Computed values

GaP [R-3m], at 4 GPa by r²SCAN+D3(BJ) → m_e* 0.29 m0; vs measured: GaP (zincblende, F-43m) at ambient pressure: electron mass 0.35 m_e (X minimum)
ordered In0.25Ga0.25Al0.5N [P-42m] by DFT (LDA) → m_e* 0.22 m0